* Cs2MgPbSe4 in No. 121: LDA+SOC lowest optical phonon at the zone centre (negative if imaginary) 51.92 cm⁻¹
* NaAlPH in P63mc: r2SCAN volume 17.3 Å³/atom